tetragonal InPd₆As (P4/mmm) by r2SCAN meta-GGA -> N_4d(EF) of Pd in states/(eV·Pd atom) 0.31, N_5s(EF) of In in states/(eV·In atom) 0.076, N_5p(EF) of In in states/(eV·In atom) 0.059, N_4s(EF) of As in states/(eV·As atom) 0.003, N_4p(EF) of As in states/(eV·As atom) 0.20